Calculated properties

Formula, System, Functional, Remark, "Hf 4f7/2 binding energy (referenced to the Fermi level, calibrated to one measured line) [eV]"
Mo(110) with half a monolayer of O adsorbed at three-fold hollows in a (2×1) pattern, "Hf atom (in C12H27HfO3; bonded to 3 O, and to 2 O of the surface) of reacted Hf(OtBu)4 (split into C12H27HfO3 (on O) and C4H9O (on Mo)), coverage = 0.55/nm2", r2SCAN ΔSCF on r2SCAN+rVV10 geometries, "its lab check passed, but had no case like this; its calibration, in a metal, may not carry over; other products may be lower; less sure for a transition metal in a compound", 15.95